1. unsupported 6-cation-layer ZrO2 (100) slab cleaved from the centrosymmetric orthorhombic Pbcn phase, indexing cell: 5.0 × 5.6 × 5.2 Å, adsorbates: none: r2SCAN+rVV10 (remark: the same calculation in HSE06 missed its lab check; the Pbcn crystal isn't quite a minimum; it may have no barrier to the lower form; only metastable; the k-mesh can miss a band edge) ionisation energy (from the bulk band edge, face with the higher vacuum level) 8.19 eV, ionisation energy (from the bulk band edge, face with the lower vacuum level) 8.17 eV